Simulation summary

r2SCAN with the RPA's correction gives a neutral Pd vacancy in Li-Pd-Be compound LiPd₂Be (Fm3̄m) a RPA-corrected E_f(V_Pd) of 1.93 eV.
r2SCAN with the RPA's correction predicts that a neutral Pd vacancy in MoSi2-type Zr2Pd (I4/mmm) has a RPA-corrected E_f(V_Pd) of 2.43 eV.
r2SCAN+rVV10 with the RPA's correction gives a neutral Pd vacancy in orthorhombic PdS₂ a RPA-corrected E_f(V_Pd) of 1.40 eV.